{"compound": "Ge3BrI5", "space_group": "P3m1, trigonal", "method": "rVV10", "bulk modulus K [GPa]": 20}
{"compound": "Pt2Sn2S7Se", "space_group": "Cm, monoclinic", "system": "two-dimensional structure, 1L", "method": "r2SCAN+D3(BJ)", "remark": "doubtful", "CBM depth below vacuum [eV]": 4.75}
{"compound": "Ru2VTa(110)", "space_group": "P4/mmm, tetragonal", "system": "4.1 Å slab", "method": "DFT-r2SCAN", "E_vac − EF [eV]": 4.52}
{"compound": "C54 titanium digermanide(010)", "system": "10.8 Å slab", "method": "DFT-PBE", "theoretical band gap Eg [eV]": 0.00, "experimental value": "bulk TiGe2 (Fddd): band gap 0 eV (metallic, no gap)"}
{"compound": "LiGaS2 (lithium gallium disulfide)", "space_group": "P-3m1, trigonal", "system": "(10-10) surface plane, 12.2 Å slab", "method": "HSE06@PBE", "CBM depth below vacuum [eV]": 4.52}
{"compound": "Sn3Si8Ge", "space_group": "P31m", "system": "Sb substituting for Si (next to 1 Si and 3 Sn), 12.5% Sb", "method": "DFT-r2SCAN", "lattice parameter a [Å]": 7.126, "cell length c [Å]": 6.779, "avg. dopant–NN distance (4 neighbors) [Å]": 2.747, "volume change per atom [%]": 4.856}
{"compound": "Cd2Au3", "space_group": "C2/m, monoclinic", "method": "DFT-PBEsol", "enthalpy of formation [eV/atom]": -0.16}
{"compound": "elpasolite FeKRb2F6", "system": "Ba-for-K substitution (BaK), substitution level 1/4", "method": "DFT-PBEsol", "theoretical gap between the highest occupied and lowest unoccupied levels [eV]": 0.000}